Task: estimate the HSE06 result for vacant triply coordinated oxygen site next to one Nb and one Si atom in HfO2 with Δμ(O) set to −3.4 eV.
Answer: relaxation energy of the first electron 0.992 eV, optical depth of the first electron 3.68 eV, correlation energy U 0.851 eV and binding energy 0.620 eV